crystal  theory  smallest direct gap between the top two valence bands near the band edge [eV]  lowest hole effective mass in any crystal direction [m0]  mh* along the heaviest direction [m0]  energy separation to the next band at the valence band maximum [eV]
CdI2-type PtO2  r2SCAN+D4  1.31  2.04  6.82  1.85